First-principles data

## one Pt atom filling a single Ti vacancy 0.8 Å beneath the Si/Ti-terminated (210) facet of TiSi, axes b < c < a
r2SCAN+rVV10 on rescaled rev-vdW-DF2 geometries results
remark: the same calculation in rev-vdW-DF2 missed its lab check on pure metals
substitution energy (Pt taken from solid Pt, Ti returned to solid Ti): 0.75 eV
segregation energy (from the like site 5.1 Å deep, negative if this site is favored): -1.13 eV